DFT results

compound; space group; system; functional; remark; result
first transition state in the aqueous cleavage of the Si-N bond of Si(NH2)3-NH2 (a cluster model of silicon nitride) by HF with acetic acid; -; "3 further explicit waters, etchant at 1 mol/L, its parts already together, associative path; at this point: Si-F forms"; B3LYP-D4/C-PCM; -; "Si-N distance (bond to the leaving group) 1.866 Å; magnitude of the imaginary frequency 136 cm-1; Si-F distance (forming bond) 2.224 Å; angle between the forming bond and the bond to the leaving group 76 degrees"
aqueous conversion of [LaF3(H2O)5] (distorted dodecahedral, singlet) to [LaF3(H2O)3] (octahedral, singlet); -; H₂O(l) used to balance the equation; ωB97M-V/SMD//B3LYP-D4 with no outer waters; not checked against measurements; standard Gibbs energy change at 25 °C -14.5 kJ/mol
the reaction TiBr4* → TiBr3* + Br* on Si-terminated C49-TiSi2(021) (axes a < c < b); -; -; harmonic transition-state theory on RPBE//rev-vdW-DF2; "DFT didn't follow the whole path; the reactant is unbound in this method, so this means little"; "log10 of the forward rate constant in s⁻¹ (200 °C) 9.1; log10 of the forward rate constant in s⁻¹ (300 °C) 9.6; log10 of the forward rate constant in s⁻¹ (400 °C) 10.0"
amorphous In-Zn mixed oxide with a molar In-to-Zn ratio of 1:1; -; "Zn atom (bonded to 4 O; 3.92 Å from the defect) at an O vacancy holding one H (charge +1; as H on metal; the missing O was bonded to 2 In and 1 Zn; nearest metals In at 2.0 Å, Zn at 2.1 Å, In at 2.2 Å, In at 3.1 Å and Zn at 3.7 Å)"; r²SCAN; "such values missed their lab check; a learned potential made the glass"; "quadrupole coupling C_Q of ⁶⁷Zn 28.1 MHz; field-gradient asymmetry η 0.69"
monoclinic HfO2(010) between TiN(001) electrodes; -; "Ti atom (bonded to 5 N at 2.05 to 2.15 Å and 1 O at 2.16 Å; bonded to the added O; in the electrode's outer plane) at interstitial O (2.1 Å into the monoclinic HfO2(010) from the electrode's outer plane) in a stack"; r2SCAN ΔSCF; "atoms' shifts narrowly missed their lab check; one small model of the interface; the stack has a lower, rebuilt form; includes a wider rearrangement of the stack; atoms move off their sites"; core-level Ti 2p binding-energy shift (relative to the same atom without the defect) -0.02 eV
HfO2 (amorphous); -; reaction Hf-O + NH3 → Hf-NH2 + H-O of one molecule with one Hf-O bond, averaged over 3 representative bonds; rev-vdW-DF2 on r2SCAN+rVV10 geometries; "barely checked against measurements; a learned potential made the glass; probably about 0.2 eV too low, to judge by coupled cluster on molecules; the search is unsure in glasses with a metal; at some sites the attacked bond doesn't fully break"; transition-state energy (relative to the free gas and the empty glass) 2.62 eV
tetragonal PbTiO3; P4mm; substitutional In impurity at the Pb site; DD-RSH-CAM; -; "distance from the In atom to its nearest neighbour, O (charge +1) 2.25 Å; displacement of the In atom from the lattice site (charge +1) 0.21 Å; distance from the In atom to its nearest neighbour, O (charge -1) 2.57 Å; displacement of the In atom from the lattice site (charge -1) 0.09 Å"
bare (111) surface of Cu2O; -; ordered monolayer of the alcohol C10H5F17O (R-OH → RO* + H*, R = 1H,1H,2H,2H-perfluorodecyl, H* on a surface anion), Γ = 2.15 molecules nm⁻², 2/cell; BEEF-vdW on rev-vdW-DF2 geometries; "not checked against measurements; a non-stoichiometric surface may be more stable; protons moved, so the layer isn't quite the equation's product; includes a rearrangement of the surface"; reaction energy per molecule (from the uncoated surface and the gas, negative if favourable) -1.63 eV
gaseous (CF3CO)2O; -; name: trifluoroacetic anhydride; binary-encounter-Bethe (BEB) theory on Hartree-Fock orbitals with an ωB97M-V threshold; not checked against measurements; "total electron-impact ionization cross section at 100 eV 13.6 Å²; total electron-impact ionization cross section at 200 eV 12.8 Å²; total electron-impact ionization cross section at 500 eV 8.63 Å²; total electron-impact ionization cross section at 1000 eV 5.54 Å²"
alpha-quartz SiO2; P3221; B on Si's site next to interstitial F, charge -1, spin 1/2, about C1 symmetry, nucleus: O with 2 Si at 1.68 to 1.85 Å, 2.01 Å from the atom with the most spin; HSE06; the sign means little, as η is near 1; "quadrupole coupling eQVzz/h of ¹⁷O 7.64 MHz; field-gradient asymmetry η 0.90"
amorphous 3:1:2 indium-gallium-zinc oxide; -; "O atom (neighbours Zn at 1.99 Å (which has 5 O), In at 2.06 Å (5 O), In at 2.19 Å (6 O); 2.74 Å from the defect) at interstitial H (charge -1; as H on metal; nearest metals Ga at 1.6 Å, In at 2.2 Å, Zn at 3.2 Å, Zn at 3.3 Å and Zn at 3.3 Å)"; LAK on r2SCAN geometries; "such values missed their lab check; a learned potential made the glass; usually not the lowest form at this charge"; "quadrupole coupling C_Q of ¹⁷O 4.37 MHz; field-gradient asymmetry η 0.37"
CH3CHCH* on Si-terminated PtSi(011) (setting with b < a < c); -; -; rev-vdW-DF2; -; "shortest bond from adsorbate C to surface Si 1.85 Å; C-H bond length within the adsorbate 1.10 Å; longest C-C bond length within the adsorbate 1.49 Å"
electron ionization of gaseous RuI2(CO)3 with neutral loss of RuI2(CO)2 to leave CO⁺ and 2 free electrons; -; -; PBE0-D3(BJ)//ωB97X-D3(BJ); not checked against measurements; thermochemical threshold energy at 0 K 15.29 eV
a-InGaZnO4 at a low density of 5.24 g/cm³; -; "O atom (bonded to 1 In and 2 Ga; 3.22 Å from the defect) at an O vacancy (charge 0; the missing O was bonded to 1 Ga and 3 Zn; nearest metals Ga at 1.6 Å, Zn at 1.7 Å, Zn at 2.5 Å, Zn at 2.6 Å and Zn at 3.7 Å)"; HSE06 on r2SCAN geometries; "such values missed their lab check; a learned potential made the glass"; quadrupole coupling C_Q of ¹⁷O 5.40 MHz
tetragonal (P42/nmc) Hf0.5Zr0.5O2 co-doped with Y on 3.12% and Gd on 3.12% of the cation sites, with compensating vacancies on 1.56% of the O sites; -; unstressed, disorder represented by a single Hf15Zr15YGdO63 quasirandom cell; GGA-PBEsol; not checked against measurements; mean optical permittivity 5.32
W; -; Ru-vacancy complex, ground-state configuration along the migration path; RPBE; the same calculation in PBEsol missed its lab check; relaxation volume -7.5 Å³
a single Rh adatom at an A step (with a square microfacet), with Ni in every second site of its edge, of Rh(111); -; -; transition-state theory on RPBE with PBEsol's prefactor; "the same calculation in r2SCAN+rVV10 missed its lab check on barriers; the slab's magnetism may be an artefact; the added element's arrangement is assumed"; "rate per path of hopping on the terrace (25 °C) 5.6e+09 s⁻¹; rate per path of hopping on the terrace (100 °C) 1.9e+10 s⁻¹; rate per path of hopping on the terrace (250 °C) 7.7e+10 s⁻¹"
gaseous Fe(PF3)3⁻; -; quartet, anion of: tris(trifluorophosphine)iron; B2GP-PLYP-D3(BJ)//ωB97X-D3(BJ); "a ground state's spin is unsure; spin-contaminated"; electronic energy of the doublet relative to the quartet 0.10 eV
hydroxylated α-Al2O3(0001) with a bridging OH density of 15.3 nm⁻²; -; "band of the bend of OH bonded to two Al (mixed with the bend of OH bonded to two Al and Hf; the higher in wavenumber of 2 such; 5 modes per cell) at the reacting site after the step O-H* + HfI4 → O-HfI3* + HI, 1.4 nm² surface cell"; r2SCAN+rVV10; "such values missed their lab check in r2SCAN+rVV10; the product may have lower forms"; "harmonic wavenumber of the band's lowest mode 868 cm-1; harmonic wavenumber of the band's highest mode 947 cm-1"
the reaction Mo(CH3C(CH2)(CH3)N)* → Mo* + CH3C(CH2)(CH3)N* on Mo(110); -; -; optB88-vdW//rev-vdW-DF2; this method puts whole depositions too far uphill; reaction energy (each species adsorbed separately) -0.21 eV
C; Fd-3m; Sc on C's site at the coherent twin boundary on (111), charge -1; HSE06 on r2SCAN geometries; not checked against measurements; "segregation energy (on the site nearest the fault plane, negative if bound) -0.183 eV; segregation energy (on the lowest site near the fault, negative if bound) -0.784 eV"
an isolated pair of neutral He and Cu atoms; -; lowest electronic state found, relative to the separate atoms; scalar-relativistic r2SCAN; not checked against measurements; "interaction energy (1.2 Å apart) 3.000 eV; interaction energy (1.3 Å apart) 1.864 eV; interaction energy (1.4 Å apart) 1.212 eV; interaction energy (1.5 Å apart) 0.833 eV; interaction energy (1.6 Å apart) 0.606 eV; interaction energy (1.8 Å apart) 0.367 eV"
freestanding (001)-oriented ZrO2 thin film 6 cation layers thick, cut from the ferroelectric orthorhombic Pca2_1 phase; -; polar axis: c, biaxial strain: -1.5%, adsorbates per 26 Å² cell: 1 OH⁻ (positive face) + 1 H⁺ (negative face); LDA on r2SCAN+rVV10 geometries; not checked against measurements; "surface energy (mean of both faces, relative to the equally strained crystal and free H2O at 0 K) 1.27 J/m²; energy relative to the bulk monoclinic (P21/c) phase without strain and free H2O at 0 K 375.7 meV per cation; energy of the equally strained crystal that it was cut from relative to the bulk monoclinic (P21/c) phase without strain 34.1 meV per cation"
H at the asymmetric 60° grain boundary (-9 3 4)/(-5 -1 20) in C11b MoSi2; -; lowest-lying configuration found, 3.32 solute atoms nm⁻²; GGA-PBEsol; "not checked against measurements; the solute changed the boundary's structure"; segregation energy from its most stable site in bulk MoSi2 (negative if bound) (mean per solute atom) -1.11 eV